Calculated properties

crystal; symmetry; system; functional; result; measured
rock-salt USb; -; -; PBEsol; highest spin magnetic moment among all atomic sites 2.244 μB; ordered moment = 2.82 μB (rock-salt, for U, neutron scattering)
BiTl2FeO6; P1; moments aligned in the same direction; AM05; highest spin magnetic moment among all atomic sites 3.666 μB; -
AmO2; Fm-3m; -; LDA+U; highest spin magnetic moment among all atomic sites 5.643 μB; -
FeCuC5N6O; I4mm; -; r2SCAN; highest spin magnetic moment among all atomic sites 0.704 μB; -
LiMgFeO3; Imm2; +1.5% uniaxial strain along [001], other dimensions held; r2SCAN; "highest spin magnetic moment among all atomic sites 4.042 μB; elastic strain energy 1.390 meV/atom; uniaxial stress (tension positive) 3.888 GPa"; -
Y4Fe3Bi8; P-4m2; -; PBE; highest spin magnetic moment among all atomic sites 2.000 μB; -
ordered RbMo0.5W0.5Cl6; R-3m; +3% equibiaxial strain in (0001); HSE06; highest spin magnetic moment among all atomic sites 0.892 μB; -
CsNiO2; Cmcm; ferromagnetic configuration; WC; highest spin magnetic moment among all atomic sites 0.636 μB; -